First-principles data

According to r2SCAN+rVV10, charge-compensated La/Ce co-doped polar orthorhombic HfO₂ (Pca2_1) with La on 6.25% and Ce on 3.12% of cation sites and vacancies on 1.56% of O sites (stress-free, one quasi-random Hf29La2CeO63 cell) has a mean atomic charge of La from Bader analysis of 2.13 e, a mean atomic charge of Hf from Bader analysis of 2.72 e, a mean atomic charge of Ce from Bader analysis of 2.41 e and a mean atomic charge of O from Bader analysis of -1.36 e.
According to r2SCAN+rVV10, tetragonal (P42/nmc) ZrO2 with La on 6.25% of the cation sites and compensating vacancies on 1.56% of the O sites (clamped to the polar phase's (111) plane at +1% biaxial strain, in its own lowest orientation, one quasi-random Zr30La2O63 cell) has a mean atomic charge of La from Bader analysis of 2.15 e, a mean atomic charge of Zr from Bader analysis of 2.69 e and a mean atomic charge of O from Bader analysis of -1.35 e.